Calculated properties

[PBEsol ΔSCF on r2SCAN+rVV10 geometries] bare Cu2O(111), surface Cu atom (bonded to O, and to O of the adsorbate; 0.6 Å below the adsorbate-free surface's top heavy atom) beside intact adsorbed HCOOH, coverage 0.81 per nm² (remark: its lab check passed, but had no case like this; another termination may be more stable; the surface is metastable, as it has a lower form; partly dissociated, with a bond stretched by over 18%; includes a rearrangement of the slab; less sure for a transition metal in a compound): Cu 2p3/2 BE shift from the substrate signal = 0.22 eV